1. orthorhombic Al₂Co₂PbSi (space group Imma, no. 74), using the Co₂Al₂SiGe cell parameters: GAM density of electronic states g(E) within roughly 0.4 eV on either side of the Fermi level 0.468 states/eV per atom
2. trigonal Ag₂CuPd₃ (space group P3̄m1, no. 164): DFT-HSE06 density of electronic states g(E) within roughly 0.4 eV on either side of the Fermi level 0.293 states/eV per atom, G_Hill 31.35 GPa, isotropic Young's modulus in the Voigt–Reuss–Hill (VRH) scheme 86.98 GPa, highest Gamma-point phonon wavenumber of the calculated cell 197.4 cm-1, enthalpy of mixing ΔH_mix from the Pm3̄m end members PdCu and PdAg 34.86 meV/atom, Poisson's ratio (Hill) 0.387
3. MgSc2In3 (space group P2/m): DFT-PBEsol density of electronic states g(E) within roughly 0.4 eV on either side of the Fermi level 0.629 states/eV per atom
4. hexagonal BaSi₂ (space group P6₃/mmc, no. 194), using the SrSi₂ cell parameters: r2SCAN+SOC density of electronic states g(E) within roughly 0.4 eV on either side of the Fermi level 0.306 states/eV per atom
5. monoclinic NiV₂ (space group C2/m, no. 12): DFT-PBEsol density of electronic states g(E) within roughly 0.4 eV on either side of the Fermi level 1.033 states/eV per atom, highest Gamma-point phonon wavenumber of the calculated cell 324.0 cm-1
6. monoclinic Cu₁₀InSn (space group C2/m, no. 12), -2.4% (010) biaxial strain: DFT (LDA) (remark: doubtful) density of electronic states g(E) within roughly 0.4 eV on either side of the Fermi level 0.270 states/eV per atom
7. rhombohedral FeSi (space group R3̄m, no. 166): rSCAN density of electronic states g(E) within roughly 0.4 eV on either side of the Fermi level 0.487 states/eV per atom
8. tetragonal Au₄BiIn₂Sb₂Sn₃ (space group I4̄2m, no. 121): DFT (LDA) density of electronic states g(E) within roughly 0.4 eV on either side of the Fermi level 0.443 states/eV per atom